## clean Si(001)-2×1, band of the Si-H stretch of SiH bonded to two Si and Sn (one mode per cell) at the reacting site after the step SiH4(g) → SiH3* + H* (at the two atoms of one dimer (bare Si and bare Sn)), 2.4 nm² cell
rev-vdW-DF2 results
remark: the product may have lower forms
bond length averaged over the stretching bonds: 1.506 Å

## α-cristobalite SiO2(101) with 4.9 OCH3 per nm², band of the symmetric C-H stretch of CH3 bonded to O (8 modes per cell), 1.6 nm² cell
r²SCAN+rVV10 results
bond length averaged over the stretching bonds: 1.094 Å
Cartesian harmonic force constant k coupling the two atoms along their bond: 29.5 eV/Å²